Simulation summary

MgMoO<sub>4</sub> (magnesium molybdate) (I4<sub>1</sub>32); r2SCAN+U; formation energy: -2.33 eV/atom [measured: MgMoO4 (C2/m): formation enthalpy = -329.9 kcal/mol (298 K)]
NbVO5 (P4); r2SCAN+rVV10; formation energy: -2.72 eV/atom
Ga<sub>4</sub>I<sub>8</sub>LaTl (I-4); r2SCAN+rVV10; formation energy: -0.74 eV/atom
BeNH (beryllium imide) (Pmn2<sub>1</sub>); r2SCAN+rVV10; formation energy: -0.83 eV/atom
Mo<sub>11</sub>N<sub>22</sub>Na<sub>6</sub>Zn<sub>5</sub> (P3m1); r2SCAN+rVV10; formation energy: -0.54 eV/atom
Ba<sub>15</sub>O<sub>14</sub> (R-3m); optB86b-vdW; formation energy: -2.65 eV/atom
Lu<sub>2</sub>S<sub>4</sub>Zn (R-3m); DFT-r2SCAN; formation energy: -1.92 eV/atom
LaPSe3 (P21/m); r2SCANh; formation energy: -1.27 eV/atom
LN-type zinc metatitanate; DFT-r2SCAN; formation energy: -2.63 eV/atom [measured: ZnTiO3 (R-3): formation enthalpy = -309.1 kcal/mol (298 K)]
Co2Ga2TiO8 (C2/m); r2SCAN+U; formation energy: -2.02 eV/atom
TlAuS2 (I-42d); optB86b-vdW; formation energy: 0.00 eV/atom
Be<sub>2</sub>N<sub>4</sub>SiW (R3m); DFT-r2SCAN; formation energy: -1.03 eV/atom
rocksalt lead monotelluride (Fm-3m), no spin; r2SCAN+rVV10; formation energy: -0.49 eV/atom [measured: PbTe (B1, Fm-3m): formation enthalpy = -73.2 kJ/mol, or -0.379 eV/atom (298 K)]
GeO<sub>6</sub>TeZn (P312); DFT-r2SCAN; formation energy: -1.45 eV/atom
DyLuS<sub>3</sub> (Pnma), no spin; r2SCANh; formation energy: -2.38 eV/atom
Ba<sub>2</sub>FeNdO<sub>6</sub> (Fm-3m); r2SCAN+U; formation energy: -2.63 eV/atom
Tm<sub>2</sub>O<sub>3</sub> (thulium sesquioxide) (R-3c); DFT-r2SCAN; formation energy: -3.97 eV/atom [measured: Tm2O3 (body-centred cubic): formation enthalpy = -451.4 kcal/mol, or -3.915 eV/atom (298.15 K)]
EuPd<sub>3</sub>Se<sub>4</sub> (Pm-3n); DFT-r2SCAN; formation energy: -0.88 eV/atom
AsCoTe (Pbca); r2SCAN+rVV10; formation energy: -0.26 eV/atom
FeSSe (P2<sub>1</sub>3); r2SCAN+rVV10; formation energy: -0.42 eV/atom
Ge<sub>4</sub>S<sub>6</sub>Si (Cc); r2SCAN+rVV10; formation energy: -0.30 eV/atom
CdHg<sub>2</sub>Se<sub>4</sub>Zn (I-4); r2SCAN+rVV10; formation energy: -0.50 eV/atom
Ba<sub>3</sub>MgO<sub>9</sub>TiW (P6<sub>3</sub>mc); DFT-HSE06; formation energy: -2.93 eV/atom
BrCl<sub>3</sub>O<sub>2</sub>Pd<sub>4</sub> (Imm2); DFT-r2SCAN; formation energy: -0.57 eV/atom
Al<sub>12</sub>CaLa<sub>6</sub>NaO<sub>20</sub>Si<sub>12</sub>Th<sub>8</sub> (R-3m); DFT-r2SCAN; formation energy: -2.25 eV/atom
SiTe (silicon monotelluride) (R3m); DFT-r2SCAN; formation energy: 0.26 eV/atom
Zn7InCrSn3ON11 (Pmn21); DFT-r2SCAN; formation energy: -0.24 eV/atom
YWN3 (C2/c); DFT-r2SCAN; formation energy: -1.21 eV/atom
HgReO<sub>4</sub> (mercurous perrhenate) (P-1); r2SCAN+rVV10; formation energy: -1.42 eV/atom
Li<sub>2</sub>O<sub>2</sub>Pd (Immm); DFT-PBEsol; formation energy: -1.40 eV/atom
AsBaLi (P4/nmm); rev-vdW-DF2; formation energy: -1.05 eV/atom
BiOY<sub>2</sub> (P4/nmm); DFT-r2SCAN; formation energy: -2.13 eV/atom